Crystal	Space group	Case	Method	Remark	Result
near-interfacial O_i defect in an a-Al$_{2}$O$_{3}$/a-InGaZnO$_{4}$ stack	-	0.5 Å deep in a-InGaZnO$_{4}$ from interface 2, 1 O + 1 Zn bonded in charge state +2, 1 Al + 2 In + 1 Zn bonded in charge state -2	TASK	one site in one model; includes a wider rearrangement of the stack; not converged with the cell's size; its depth differs with its charge; the same calculation in HSE06 missed its lab check	effective correlation energy U (charge -1) -0.08 eV
F interstitial in amorphous In-Zn-O (In:Zn = 5:1)	-	-	HISS	a learned potential made the glass; not checked against measurements; a lower hop is often missed; one hop doesn't show how mobile it is	standard deviation over sites of the lowest single-hop barrier (charge -1, F moves to another place) 0.54 eV
Li and Si co-doped wurtzite GaN (8.33% and 16.7% of cation sites, respectively)	-	0 GPa, one Ga$_{36}$Si$_{8}$Li$_{4}$N$_{48}$ quasirandom supercell, spatially uniform +P to −P switching through P6_3/mmc	r2SCAN+rVV10	-	mean travel of the anions relative to the cations 1.265 Å; effective charge of an anion over its travel -2.99 e
gaseous GaCl2(OtBu)	-	name: (tert-butoxo)dichlorogallium	G0W0@ωB97X-D3(BJ)//ωB97X-D3(BJ)	not checked against measurements	binding energy of occupied level 14 (counted from the highest, with levels of like energy grouped) 22.8 eV; binding energy of occupied level 15 (counted from the highest, with levels of like energy grouped) 24.9 eV; binding energy of occupied level 16 (counted from the highest, with levels of like energy grouped) 24.9 eV; binding energy of occupied level 17 (counted from the highest, with levels of like energy grouped) 25.3 eV; binding energy of occupied level 18 (counted from the highest, with levels of like energy grouped) 27.5 eV; binding energy of occupied level 19 (counted from the highest, with levels of like energy grouped) 27.8 eV
vacancy-compensated Ca-doped Pca2₁ Hf$_{0.75}$Zr$_{0.25}$O$_{2}$, Ca on 3.12% of cation sites and vacancies on 1.56% of O sites	-	zero stress, single Hf$_{23}$Zr$_{8}$CaO$_{63}$ SQS, single domain, axis 1 ∥ long axis, axis 3 ∥ P (fluorite reference)	DFT-r2SCAN	not checked against measurements	piezoelectric constant d33 -1.5 pm/V; piezoelectric constant d31 -2.9 pm/V; piezoelectric constant d32 -2.3 pm/V; piezoelectric constant d15 -3.1 pm/V; piezoelectric constant d24 6.8 pm/V; piezoelectric constant d33,f of a clamped film (along c) -3.07 pm/V
polar Pca2_1 ZrO$_{2}$(001) slab between two NiAl(110) electrodes held at the same potential	-	single-domain slab with 8 cation planes, NiAl in the CsCl structure strained to fit it, atomically abrupt interfaces, polarization measured from the cubic fluorite structure	PBEsol on r2SCAN+rVV10 geometries	the same calculation in HSE06 missed its lab check; the electrode is strained by up to 7.8%; an electrode reconstructed	electron barrier (interface that the polarization points toward) 0.99 eV
indium gallium oxide (amorphous, 1 In per 5 Ga)	-	Ga atom (with a share of the trapped electrons; neighbours O at 1.89, 1.94 and 1.95 Å; nearest metal In at 2.62 Å; 2.57 Å from the defect) at interstitial H (charge -1; as a hydroxyl; nearest metals In at 2.5 Å, Ga at 2.6 Å, Ga at 2.6 Å, In at 3.0 Å and Ga at 3.2 Å)	DFT-r2SCAN	a learned potential made the glass; metals trap two of the electrons, and in HSE06 such forms are almost never as stable as charge +1	gain of s electrons in the atom's sphere (relative to the same atom without the defect) 0.14
amorphous Zn2SiO4	-	reaction Zn-O + HCl → Zn-Cl + H-O of one molecule with one Zn-O bond, at one 1.95 Å bond picked as typical, with the attacked Zn bonded to 4 O, and the leaving O to 1 Si and 2 Zn at angles of 109° and 135° to the bond	PBE0-D3(BJ) on r2SCAN+rVV10 geometries	a learned potential made the glass; the molecule falls apart with no barrier	computed gap of the cell at Γ (in the product) 4.83 eV
fluorinated monoclinic HfO2(-111), with 18.3 F per nm²	-	surface Hf atom (bonded to 3 O and 4 F, and to Cl of the adsorbate; 2.1 Å below the adsorbate-free surface's top heavy atom) beside intact adsorbed AlMe2Cl, coverage 0.76 per nm²	PBEsol ΔSCF on r2SCAN+rVV10 geometries	its lab check passed, but had no case like this; the surface is metastable, as it has a lower form; a bond of the surface opens; less sure, as electrons probably drifted into a level that the hole pulls down; less sure for a transition metal in a compound	core-level Hf 4f7/2 binding-energy shift (relative to the substrate's own line) 0.99 eV
β-Ga$_{2}$O$_{3}$:V (C2/m) with [V] = 1.6×10²¹ cm⁻³ (4.17% of the Ga sites)	-	ordered neutral dopants, site CN = 6 (O neighbors), undoped-host lattice (r2SCAN), site sym. m, w/o SOC	HSE06 on r2SCAN geometries	not checked against measurements	mean energy of the lowest minority-spin V d level in the conduction band (above the valence band edge) 6.23 eV; bottom of the lowest minority-spin V d level in the conduction band (above the valence band edge) 6.21 eV; top of the lowest minority-spin V d level in the conduction band (above the valence band edge) 6.27 eV; filling of the lowest minority-spin V d level in the conduction band 0.0 %; share on V of the lowest minority-spin V d level in the conduction band 81 %
quartz (silicon dioxide)	P3$_{2}$21	carbon at the oxygen position next to copper at an interstitial site, total magnetization (μB): 1 for q = +2, 2 for q = +1	DFT-HSE06	may be a broken-symmetry spin state; the spin is unsure	mass-weighted displacement ΔQ between the charge states (+2/+1) 6.83 amu^½ Å; largest displacement of an atom between the charge states (+2/+1) 0.75 Å
otherwise H-terminated Ge(001)-(2×1)	-	reaction SiH2CH3* + H* → SiH2* + CH4(g) (elimination from an adsorbed fragment; the group's CH3 leaves with the other site's H) at the two atoms of one dimer (Ge-SiH2CH3 and Ge-H), periodic surface cell, 2.56 nm²	HSE06-D3(BJ)//r2SCAN+rVV10	not checked against measurements	activation barrier (from the start of the path) 2.52 eV
amorphous In-Ga-Zn oxide (In:Ga:Zn = 3:1:1)	-	O atom (bonded to 3 In and 1 Ga at 1.90 to 2.26 Å), defect-free, quenched sample 6	DFT-r2SCAN	such values missed their lab check; a learned potential made the glass	quadrupole coupling C_Q of ¹⁷O -1.53 MHz; field-gradient asymmetry η 0.79
GaN (gallium(III) nitride)	-	boron at the gallium position next to indium at the gallium position, spin-1/2 center with charge +1 and roughly C1 symmetry	DD-PBE0 on HSE06 geometries	-	net spin on all the B atoms 0.00 electrons; net spin on all the Ga atoms -0.01 electrons; net spin on all the In atoms 0.00 electrons; net spin on all the N atoms 1.01 electrons
regular O atom near the interface of Al2O3 on As-terminated In0.5Ga0.5As(001)	-	1.5 Å into the amorphous Al2O3 from interface 1, the upper As-terminated (001) face of In0.5Ga0.5As against Al2O3, total charge +1, reaction: H in a bond of the channel → H on the interface's O	HSE06 + transition-state theory with a kT/h prefactor	one path at one site in one model; an end point may not be fully relaxed; more than one step, with one saddle converged; not checked against measurements	log10 of the zero-point-corrected reverse rate per second (at 125 °C) 2.8; log10 of the zero-point-corrected reverse rate per second (at 400 °C) 7.2
a rearranged form of hydroxylated hexagonal La2O3(0001), with OH, after replacing 2.5 OH per nm² by Cl	-	1.20 nm² cell	HSE06//r2SCAN+rVV10	a rebuilt layer, which a real surface needn't reach	shift of the vacuum level from the unmodified surface (against the potential deep in the slab) 0.98 eV